{"compound": "ScTi7In2C4P2", "space_group": "P3m1", "system": "middle pair", "method": "r2SCAN+SOC", "remark": "doubtful: it includes the strain energy of another functional's geometry", "pair binding energy (negative = bound) [eV]": 0.304}
{"compound": "Pt3Cu16Au2Zn3", "space_group": "P1", "system": "close pair", "method": "r2SCAN+SOC", "remark": "doubtful: it includes the strain energy of another functional's geometry", "pair binding energy (negative = bound) [eV]": 0.049}
{"compound": "ordered PtNi₂Al₂.₅Ga₀.₅", "space_group": "I4mm, no. 107", "system": "pair in the far arrangement", "method": "WC", "remark": "doubtful: it includes the strain energy of another functional's geometry", "pair binding energy (negative = bound) [eV]": 0.170}
{"compound": "Ba₇S₁₄Tl₁₂Zn₂", "space_group": "P1, no. 1", "system": "middle dopant pair", "method": "HSE", "remark": "doubtful: it includes the strain energy of another functional's geometry", "pair binding energy (negative = bound) [eV]": -0.543}
{"compound": "Pd8PtTe6", "space_group": "P1", "system": "far pair", "method": "SevenNet-0 (machine-learned potential)", "pair binding energy (negative = bound) [eV]": -0.190}
{"compound": "Sc6WSi7", "space_group": "P-1", "system": "close pair", "method": "GGA-PBEsol", "pair binding energy (negative = bound) [eV]": -0.158}
{"compound": "Sc10TaGe5", "space_group": "C2/m", "system": "close pair", "method": "DFT-LDA", "remark": "doubtful: it includes the strain energy of another functional's geometry", "pair binding energy (negative = bound) [eV]": -0.163}
{"compound": "Y7RuO12", "space_group": "P-1", "system": "far pair", "method": "GGA-PBEsol", "remark": "doubtful: the cells may differ in a second way, such as a distortion that only some of them made, so their differences needn't come from the stated change", "pair binding energy (negative = bound) [eV]": -0.088}
{"compound": "Ca3Zr3Te3S2O16", "space_group": "P1", "system": "close pair", "method": "rev-vdW-DF2", "remark": "doubtful: it includes the strain energy of another functional's geometry", "pair binding energy (negative = bound) [eV]": 0.199}
{"compound": "Ca3Mg3Pd5AuGa6", "space_group": "C2/m", "system": "close pair", "method": "r2SCAN+SOC", "remark": "doubtful: it includes the strain energy of another functional's geometry", "pair binding energy (negative = bound) [eV]": 0.032}
{"compound": "Pt₇S₈Sb", "space_group": "P1, no. 1", "system": "middle dopant pair", "method": "N12", "remark": "doubtful: it includes the strain energy of another functional's geometry", "pair binding energy (negative = bound) [eV]": 0.653}
{"compound": "In₁₅V", "space_group": "Fmm2, no. 42", "system": "middle dopant pair", "method": "GGA-PBEsol", "remark": "doubtful: the cell, or its vacuum, may be too small for this result", "pair binding energy (negative = bound) [eV]": -0.293}
{"compound": "Ga₂₂Ge₃Li₂", "space_group": "P1, no. 1", "system": "two solute atoms near each other", "method": "HSE", "remark": "doubtful: it includes the strain energy of another functional's geometry", "pair binding energy (negative = bound) [eV]": -0.397}
{"compound": "WSi7GeC7", "space_group": "Cm", "system": "middle pair", "method": "r2SCAN+SOC", "remark": "doubtful: it includes the strain energy of another functional's geometry", "pair binding energy (negative = bound) [eV]": -1.307}
{"compound": "Al₄Pt₇Sn", "space_group": "Cm, no. 8", "system": "two solute atoms near each other", "method": "OFR2", "remark": "doubtful: it includes the strain energy of another functional's geometry", "pair binding energy (negative = bound) [eV]": 0.880}
{"compound": "AsPb₆Se₂Sn₂Te₅", "space_group": "R3m, no. 160", "system": "middle dopant pair", "method": "r²SCAN", "remark": "doubtful: the cell, or its vacuum, may be too small for this result", "pair binding energy (negative = bound) [eV]": 0.188}